Calculated properties

We ran BLYP on the GaBi(100) surface (P4/nmm, #129) (4.7 Å film) and found that its D(E) averaged from about 0.2 eV below to about 0.2 eV above E_F is 0.262 states/eV per atom.
When the Pd2GeSi(010) surface (Pmc2_1, #26) (6.3 Å film) is calculated with r2SCAN meta-GGA (remark: doubtful), the D(E) averaged from about 0.2 eV below to about 0.2 eV above E_F is 0.310 states/eV per atom.
We ran WC on the In(111) surface (Im-3m, #229) (8.8 Å film) (remark: doubtful) and found that its D(E) averaged from about 0.2 eV below to about 0.2 eV above E_F is 0.435 states/eV per atom.
When the SnGe(11-20) surface (P6_3/mmc, #194) (9.7 Å film) is calculated with r²SCAN+SOC, the D(E) averaged from about 0.2 eV below to about 0.2 eV above E_F is 0.497 states/eV per atom.
When the Mg2Cd(001) surface (Cmcm, #63) (12.6 Å film) is calculated with DFT (PBE), the D(E) averaged from about 0.2 eV below to about 0.2 eV above E_F is 0.432 states/eV per atom.
When the MnNi2Ge2(001) surface (Cmcm, #63) (5.0 Å film) is calculated with DFT (PBE), the D(E) averaged from about 0.2 eV below to about 0.2 eV above E_F is 1.005 states/eV per atom, the spin polarisation of the electronic states near the Fermi level is -34.19 % and the largest on-site spin moment is 3.291 μ_B.
When a thin film exposing the (110) face of CoFe (about 10 Å thick) is calculated with r2SCAN meta-GGA, the D(E) averaged from about 0.2 eV below to about 0.2 eV above E_F is 0.406 states/eV per atom and the largest on-site spin moment is 3.163 μ_B.
We ran DFT (PBE) on the LaPtGe(110) surface (I4_1md, #109) (4.5 Å film) and found that its D(E) averaged from about 0.2 eV below to about 0.2 eV above E_F is 0.503 states/eV per atom.
When the WMoIn2As2(100) surface (C2/m, #12) (4.7 Å film) is calculated with DFT (PBEsol), the D(E) averaged from about 0.2 eV below to about 0.2 eV above E_F is 1.096 states/eV per atom.
We ran vdW-DF-C09 on the L10 NiPt(110) surface (11.4 Å film) and found that its D(E) averaged from about 0.2 eV below to about 0.2 eV above E_F is 1.567 states/eV per atom, its spin polarisation of the electronic states near the Fermi level is -51.32 % and its largest on-site spin moment is 0.747 μ_B.
We ran DFT (PBE) on NiFe (C2/m, #12) and found that its D(E) averaged from about 0.2 eV below to about 0.2 eV above E_F is 0.863 states/eV per atom, its Fermi velocity averaged over the Fermi surface is 3.041 10⁵ m/s, its spin polarisation of the electronic states near the Fermi level is -63.12 % and its largest on-site spin moment is 2.642 μ_B. In the lab, Fe0.5Ni0.5 (alloy, Fm-3m) shows an ordered moment of 2.6 μB (for Fe, neutron diffraction and magnetometry).
When RuIrZnSn (P4mm, #99) is calculated with DFT (PBEsol), the D(E) averaged from about 0.2 eV below to about 0.2 eV above E_F is 0.376 states/eV per atom, the Fermi velocity averaged over the Fermi surface is 5.724 10⁵ m/s, the Voigt–Reuss–Hill shear modulus is 87.41 GPa, the Young's modulus (Voigt–Reuss–Hill average) is 230.7 GPa, the elastic modulus C11 is 302.8 GPa and the elastic modulus C12 is 172.2 GPa.
When the RhSn(001) surface (P2_13, #198) (5.1 Å film) is calculated with optB88-vdW, the D(E) averaged from about 0.2 eV below to about 0.2 eV above E_F is 0.549 states/eV per atom.
When the C49-TiSi2(001) surface (3.6 Å film) is calculated with DFT-LDA, the D(E) averaged from about 0.2 eV below to about 0.2 eV above E_F is 0.703 states/eV per atom.
When the W3Mo2Si10(100) surface (C2/m, #12) (8.3 Å film) is calculated with DFT (PBEsol), the D(E) averaged from about 0.2 eV below to about 0.2 eV above E_F is 0.461 states/eV per atom.
When the eta-AuSn4(001) surface (Ccce, #68) (6.7 Å film) is calculated with DFT (PBEsol) (remark: doubtful), the D(E) averaged from about 0.2 eV below to about 0.2 eV above E_F is 0.566 states/eV per atom.
We ran revPBE on a two-dimensional crystal of VSnS3Se (P2_1/m, #11) (2 layers) and found that its D(E) averaged from about 0.2 eV below to about 0.2 eV above E_F is 0.482 states/eV per atom, its spin polarisation of the electronic states near the Fermi level is 57.71 % and its largest on-site spin moment is 0.935 μ_B.
We ran r2SCAN meta-GGA on the pyrite-type PdSe2(111) surface (10.9 Å film) and found that its D(E) averaged from about 0.2 eV below to about 0.2 eV above E_F is 0.679 states/eV per atom.
When C16 Zr2Ni (I4/mcm, #140) is calculated with rVV10, the D(E) averaged from about 0.2 eV below to about 0.2 eV above E_F is 1.039 states/eV per atom.
We ran BLYP on the Cu2NiSn(001) surface (Cmcm, #63) (6.5 Å film) (remark: doubtful) and found that its D(E) averaged from about 0.2 eV below to about 0.2 eV above E_F is 0.593 states/eV per atom.
When the Mg3Au(0001) surface (P6_3/mmc, #194) (8.5 Å film) is calculated with AM05, the D(E) averaged from about 0.2 eV below to about 0.2 eV above E_F is 0.390 states/eV per atom.
We ran DFT (PBEsol) on the L10 FePt(101) surface (P4/mmm, #123) (13.1 Å film) and found that its D(E) averaged from about 0.2 eV below to about 0.2 eV above E_F is 0.821 states/eV per atom, its spin polarisation of the electronic states near the Fermi level is -48.69 % and its largest on-site spin moment is 2.982 μ_B.
We ran WC on the (110) surface of AuAlGa (F-43m) (4.3 Å film) and found that its D(E) averaged from about 0.2 eV below to about 0.2 eV above E_F is 0.460 states/eV per atom.
When a (110) film of RuNiAl2 (about 10 Å thick, with Cu for the outermost Al) is calculated with DFT (PBE), the D(E) averaged from about 0.2 eV below to about 0.2 eV above E_F is 0.786 states/eV per atom and the largest on-site spin moment is 0.000 μ_B.